DFT results

| Crystal | Symmetry | System | Functional | Remark | Result |
|---|---|---|---|---|---|
| gaseous GeCl4(NMe3) | - | name: tetrachloro(trimethylamine)germanium | ωB97M-V//ωB97X-D3(BJ) | - | Cl 3p character of the added electron's orbital in the dissociated anion 49 %; Ge 4s character of the added electron's orbital in the dissociated anion 32 %; Ge 4p character of the added electron's orbital in the dissociated anion 8 %; N 2p character of the added electron's orbital in the dissociated anion 4 %; root-mean-square radius of the orbital occupied by the excess electron in the dissociated anion 2.4 angstrom |
| the gas-phase dissociation AlEt3⁺ → AlEt2⁺ + C2H5 | - | - | ωB97M-V//ωB97X-D3(BJ) | not checked against measurements | energy change on dissociation at 0 K 1.06 eV |
| subsurface P interstitial in Rh(110) | - | P areal density 1.6 nm⁻², energetically preferred site between 2.15 and 4.3 Å deep | rev-vdW-DF2 | metastable, as a structure with a displaced host atom lies lower | P vib. freq. (fixed host, min. of 3 modes) 450 1/cm; middle of the three vibrational frequencies of P (host atoms fixed) 475 1/cm; highest of the three vibrational frequencies of P (host atoms fixed) 477 1/cm |
| indium zinc oxide (amorphous, 1 In per 1 Zn) | - | O atom (bonded to 2 In and 2 Zn; 3.40 Å from the defect) at an O vacancy (charge 0; the missing O was bonded to 2 In and 3 Zn; nearest metals Zn at 1.7 Å, In at 2.0 Å, Zn at 2.2 Å, Zn at 2.6 Å and In at 2.6 Å) | DFT-r2SCAN | such values missed their lab check; a learned potential made the glass | C_Q (e²qQ/h) of ¹⁷O -2.25 MHz; EFG asymmetry parameter η 0.51 |
| amorphous oxide with a metal composition of In:Ga:Zn = 10:1:1 | - | In atom (with a share of the trapped electrons; neighbours O at 2.16, 2.23, 2.33 and 2.55 Å; nearest metal In at 3.20 Å; 3.32 Å from the defect) at interstitial H (charge -1; as a hydroxyl; nearest metals In at 2.5 Å, In at 2.8 Å, In at 2.8 Å, Ga at 2.8 Å and Zn at 2.9 Å) | LAK on r2SCAN geometries | such values missed their lab check, which had only other elements; a learned potential made the glass; it may ionize in a larger cell; metals trap two of the electrons, and in HSE06 such forms are almost never as stable as charge +1; includes a lasting rearrangement of the glass | indium-115 quadrupolar coupling C_Q -306 MHz; EFG asymmetry parameter η 0.50 |
| 4H-SiC | - | complex of a C monovacancy and antisite Si on the C sublattice, 4H polytype, charge +1, spin 1/2, on the quasi-cubic site of C and the quasi-cubic site of C, about C1 symmetry, nucleus: C with 4 Si at 1.86 to 1.90 Å, 3.78 Å from the atom with the most spin | DFT-HSE06 | - | carbon-13 contact hyperfine coupling 20.4 MHz; b(¹³C) (where A∥ = a + 2b) 5.11 MHz; Voronoi spin population of the atom 0.046 electrons; s-orbital spin population in the atom's PAW sphere 0.004 electrons; spin-up minus spin-down p occupation in the atom's PAW sphere 0.028 electrons |
| Ru(0001)-(2×2) with 0.25 ML of O in hcp sites | - | Cl atom (in Cl4Si2; bonded to Si; one of 2 alike) of reacted Si2Cl6 (split into Cl4Si2 (on O and Ru) and 2 × Cl (on Ru)), surface coverage 0.99 nm⁻² | RPBE ΔSCF on r2SCAN+rVV10 geometries | its lab check passed, but had no case like this; other products may be lower | Cl 2p3/2 core-electron binding energy (CEBE) from E<sub>F</sub> on a scale anchored to one measured line 198.75 eV |
| missing oxygen atom in amorphous In-Zn oxide with an In-to-Zn atomic ratio of 1:5 | - | 150-atom model no. 2 | DD-PBE0 | a learned potential made the glass; not checked against measurements | energy of the conduction band minimum relative to the (+2/0) transition level, between each charge state's most favourable site -0.29 eV |
| an isolated pair of neutral Te and La atoms | - | lowest electronic state found, relative to the separate atoms | scalar-relativistic PBE0 | not checked against measurements | pair potential V(r) at r = 0.8 Å 784.5 eV; pair potential V(r) at r = 0.9 Å 502.2 eV; pair potential V(r) at r = 1 Å 327.8 eV; pair potential V(r) at r = 1.1 Å 221.2 eV; pair potential V(r) at r = 1.2 Å 153.2 eV; pair potential V(r) at r = 1.3 Å 107.5 eV |
| diamond cubic Si | No. 227 | F in an interstitial position, minimum-energy geometry along the jump path | DFT-r2SCAN | this method missed its lab check | principal value of the isotropic elastic dipole tensor, P, for q = -1 and E<sub>F</sub> = E<sub>VBM</sub> (positive = expansive) 3.5 eV |
| rutile TiO<sub>2</sub> with 1 Ti replaced by Sc and 1 by V in a supercell of 8 formula units | - | most stable configuration found, fully relaxed cell, P1 symmetry, parent rutile axes a ≤ b, monodomain response at 0 K and fixed strain | DFT-PBEsol | the same calculation in r2SCAN+rVV10 missed its lab check; the cell is polar, so this may be a frozen ferroelectric's response; undoped rutile TiO2 comes out much too soft | average static permittivity ⟨ε<sub>s</sub>⟩ 66.4; total (electronic + ionic) dielectric constant along a 57.6; static relative permittivity along the b axis 61.2; static relative permittivity along the c axis 80.4 |
| gaseous SnF4(PMe3) | - | name: tetrafluoro(trimethylphosphine)tin | binary-encounter-Bethe (BEB) theory on Hartree-Fock orbitals with an ωB97M-V threshold | not checked against measurements | peak electron-impact TICS 16.7 Å²; position of the maximum in the electron ionisation cross-section 94 eV |
| unsupported 4-cation-layer HfO<sub>2</sub> (110) slab cleaved from the centrosymmetric orthorhombic Pbcn phase | - | indices defined for lattice constants 4.9, 5.7, 5.2 Å, nothing adsorbed | LDA on r2SCAN+rVV10 geometries | not checked against measurements | surface energy σ (mean of both faces) 1.62 J/m^2; relative energy with the bulk monoclinic (P21/c) phase set to zero 680.3 meV per cation; relative energy of the parent bulk polymorph, referenced to bulk monoclinic P21/c 184.9 meV per cation; vacuum-level difference ΔE<sub>vac</sub> between the two sides (absolute value) 0.00 eV |
| α-cristobalite SiO2(101) with 4.9 Si-CH3 per nm² | - | recoil ejection of H from the surface, single recoil event of 5.198 eV, outermost H knocked outward at 0° to the surface normal, 1 H-C bond to the substrate, 1.63 nm² supercell at 0 K | r2SCAN molecular dynamics | - | instantaneous E<sub>k</sub> of H in the surface-normal direction at 1.79 fs 3.74 eV; instantaneous E<sub>k</sub> of H in the surface-normal direction at 4.1 fs 1.63 eV; instantaneous E<sub>k</sub> of H in the surface-normal direction at 7.65 fs 0.48 eV; instantaneous E<sub>k</sub> of H in the surface-normal direction at 16.76 fs 0.06 eV; instantaneous E<sub>k</sub> of H in the surface-normal direction at 32.46 fs 0.06 eV |
| ion-pair production in the gas phase (e + La(SiH<sub>3</sub>)Cl<sub>2</sub> → La(SiH<sub>3</sub>)Cl⁺ + Cl⁻ + e) | - | - | r2SCAN-D4//ωB97X-D3(BJ) | not checked against measurements | 0 K thermochemical threshold energy 7.47 eV |
| amorphous indium gallium zinc oxide (In:Ga:Zn = 1:1:4 in atomic ratio) with interstitial fluorine | - | fluoride site in the -1 state, F–cation distances 2.05 Å (Ga) and 2.22 Å (In), E<sub>F</sub> at the CB edge, ref. ½F<sub>2</sub> | HSE06 (relaxed in HSE06) | a learned potential made the glass; not checked against measurements; one site in one model; includes a lasting rearrangement of the glass | E<sub>f</sub> (q = -1) -3.20 eV |
| V_O in TiN(001)/m-HfO<sub>2</sub>(010)/TiN(001) with 3.7 additional O/nm² | - | distance to the outermost electrode plane 2.0 Å, interface 1, neighbours: 2 Hf, 1 Ti, sheet density 9.4×10¹³ cm⁻² | DFT-PBEsol | one site in one model; only metastable here; includes a wider rearrangement of the stack; not checked against measurements | formation energy with the electron reservoir at the electrode Fermi level and O<sub>2</sub> molecules as the atomic reservoir 5.40 eV; E(O in the electrode on an inner N site, that N displaced towards or into the interface) − E(O at this site) 6.00 eV; energy change on transferring O from this site to a pre-existing N vacancy in the gate metal (negative if favorable) 1.34 eV; ΔE for O transfer from this site to the nearest interface (negative = exothermic) 3.35 eV |
| glassy In<sub>2</sub>O<sub>3</sub> | - | In atom (bonded to 5 O at 2.10 to 2.20 Å), non-defective cell, melt-quench realization 4 | DFT-r2SCAN | such values missed their lab check, which had only other elements; a learned potential made the glass | indium-115 quadrupolar coupling C_Q -149 MHz; EFG asymmetry parameter η 0.69 |
| clean TiN(100) surface | - | Al atom (bonded to O and 2 C, and to N of the surface) of intact adsorbed AlMe2(OiPr), surface coverage 0.86 nm⁻² | r2SCAN ΔSCF on r2SCAN+rVV10 geometries | not checked against measurements | initial-state part of the Al 2p3/2 shift (relative to Al bonded to O and 2 C in gaseous AlMe2(OiPr), after adding the adsorbate-free surface's work function) -0.61 eV |
| clean W(110) surface | - | C atom (bonded to H, C and S, and to W of the surface; one of 2 alike) of intact adsorbed thiophene, surface coverage 0.88 nm⁻² | r2SCAN on r2SCAN+rVV10 geometries | at best metastable, as a reacted form is lower | atoms-in-molecules (AIM) charge on C in the ground state -0.39 e; final-state Bader charge of C, including the core-hole charge -1.18 e; gain in QTAIM electron population of the adsorbate due to the core hole (exaggerates the charge transfer) 0.85 |
| otherwise adsorbate-free Al<sub>0.25</sub>Ga<sub>0.75</sub>N(10-10) surface | - | reaction H* + H* → H2(g) (recombinative desorption) at two bonded surface atoms (Ga-H and N-H), 1.29 nm² surface cell | ωB97M-V//r2SCAN+rVV10 | r2SCAN+rVV10 missed its lab check on barriers; one random arrangement of the alloy | forward activation energy 2.69 eV; reverse barrier from the adsorbed products 0.83 eV |
| gas-phase reaction SiI4 → SiI3 + I | - | - | ωB97M-V//PBE0-D3(BJ) | - | ΔH_298K of reaction 263.0 kJ/mol |
| orthorhombic ZrO<sub>2</sub> (space group Pbca, antipolar) | - | on a (001) polar-phase template at -2% epitaxial strain, each phase in its own minimum-energy orientation | r2SCAN+rVV10 | - | effective CN of Zr 6.8; mean bond length of zirconium atoms 2.150 angstrom; effective CN of O 3.4; mean bond length of oxygen atoms 2.148 angstrom |
| Rh(CO)<sub>2</sub>* → Rh(CO)* + CO* on Si-terminated RhSi(011) (MnP type, lattice parameters b < a < c) | - | - | harmonic transition-state theory on rev-vdW-DF2 | this method missed its lab check on barriers | base-10 logarithm of the forward reaction rate constant in s⁻¹ at 200 °C 2.6; base-10 logarithm of the forward reaction rate constant in s⁻¹ at 300 °C 4.4; base-10 logarithm of the forward reaction rate constant in s⁻¹ at 400 °C 5.6; log10(k<sub>rev</sub>/s⁻¹) at 300 °C, per site at unit coverages 9.6 |
| the gas-phase dissociative electron attachment e⁻ + CoOF2 → CoF2 + O⁻ | - | - | r2SCAN-D4//ωB97X-D3(BJ) | not checked against measurements | 0 K thermochemical threshold energy 1.53 eV |
| CH<sub>3</sub>CH<sub>2</sub>CH<sub>2</sub>CH<sub>3</sub> adsorbed on IrAl(110) exposing both Al and Ir atoms | - | - | RPBE//rev-vdW-DF2 | the same calculation in rev-vdW-DF2 missed its lab check | adsorption energy (negative values indicate binding) 0.28 eV; formation energy w.r.t. CH<sub>4</sub>(g) + H<sub>2</sub>(g) 2.66 eV |
| CH<sub>3</sub>CH<sub>2</sub>CH<sub>3</sub>* → CH<sub>3</sub>CHCH<sub>3</sub>* + H* on the Si-terminated tetragonal WSi<sub>2</sub>(112) surface | - | - | harmonic transition-state theory on rev-vdW-DF2 | this method missed its lab check on barriers | base-10 logarithm of the forward reaction rate constant in s⁻¹ at 200 °C -1.2; base-10 logarithm of the forward reaction rate constant in s⁻¹ at 300 °C 1.0; base-10 logarithm of the forward reaction rate constant in s⁻¹ at 400 °C 2.6; log10(k<sub>rev</sub>/s⁻¹) at 300 °C, per site at unit coverages -6.0; log10 of the fraction of gas-phase collisions with the surface that lead to reaction at 300 °C -11.4 |
| the gas-phase dissociative electron attachment e⁻ + GaH2(OH2) → GaH(OH2)⁻ (as loosely held pieces) + H | - | - | PBE0-D3(BJ)//ωB97X-D3(BJ) | not checked against measurements | 0 K thermochemical threshold energy 1.39 eV |
| the gas-phase dissociation BCl3(NMe3) → BCl2(NMe3) + Cl | - | - | ωB97M-V//ωB97X-D3(BJ) | not checked against measurements | ΔE<sub>diss</sub>(0 K) 5.07 eV |
| interstitial O at an asymmetric Σ33 GB in bcc Mo, 33.6° (-2 -13 5)/(-3 -3 2) | - | stability rank 57 (of 90 sites, from the most stable down) by ML interatomic potential, 0.72 solute atoms per nm² of area | DFT-r2SCAN | - | minimum O-Mo internuclear distance 1.97 angstrom; O solute Bader net charge -1.25 e; Voronoi volume of the O solute 11.1 Å³ |
| gaseous GaMe2(NMe2) | - | name: (dimethylamido)dimethylgallium | binary-encounter-Bethe (BEB) theory on Hartree-Fock orbitals with an ωB97M-V threshold | not checked against measurements | Maxwell-averaged electron ionisation rate coefficient ⟨σv⟩ at T<sub>e</sub> = 2 eV 5.9e-16 m³/s; Maxwell-averaged electron ionisation rate coefficient ⟨σv⟩ at T<sub>e</sub> = 3 eV 3.9e-15 m³/s; Maxwell-averaged electron ionisation rate coefficient ⟨σv⟩ at T<sub>e</sub> = 5 eV 2.3e-14 m³/s; Maxwell-averaged electron ionisation rate coefficient ⟨σv⟩ at T<sub>e</sub> = 10 eV 1.2e-13 m³/s |
| YAG (Y<sub>3</sub>Al<sub>5</sub>O<sub>12</sub>) | No. 230 | B substitutional on Al, at the 24d position, 4 × O at ⟨d⟩ = 1.77 Å | DFT-r2SCAN | this charge state isn't settled | Q<sub>Bader</sub>(B), q = +2 2.43 e |